Calculated properties

| Formula | Space group | System | Theory | Remark | Result |
|---|---|---|---|---|---|
| HfS₄Se₈Ti₂Zr₃ | P1, No. 1 | - | r2SCAN+D3(BJ) | - | volume per atom 23 Å^3/atom |
| Au₄Hf | Fmmm, No. 69 | - | r2SCAN+SOC | - | density of electronic states g(E) within roughly 0.4 eV on either side of the Fermi level 0.363 states/eV per atom |
| Cd₂SSe | Pmmn, No. 59 | - | HSE06 | - | theoretical smallest direct gap 0.782 eV |
| Fe2MnSnN | P4/mmm | Co substituting for Fe, 1 in 12 | PBEsol | doubtful | density of electronic states g(E) within roughly 0.4 eV on either side of the Fermi level 0.933 states/eV per atom; spin polarization around the Fermi energy -27.05 %; net magnetic moment of the simulation cell (spin only) 9.596 Bohr magnetons; highest spin moment of any atom 1.574 Bohr magnetons |
| ZrF4 | P21/c | (001) surface, 7.7 Å film | PBEsol | - | electron affinity χ 5.1 eV |
| CsS₃Sn | - | (110) film, ≈7 Å thick, S → O substitution at the outermost S sites | TM | - | VBM depth below vacuum 4.8 eV |
| RbS₂Se | P1, No. 1 | - | HSE06 | - | electron effective mass m* 0.81 m_0 |
| Cl₆Cs₂KRh | Fm3̄m, No. 225 | V_Cs× center, pure-element reservoirs, 40-atom supercell | LDA | doubtful: it includes the strain energy of another functional's geometry | defect formation energy 4.6 eV |